DFT-r2SCAN predicts that tetragonal TaNi13Pd2Al4 (P4/m, No. 83) has a bulk modulus of 207 GPa.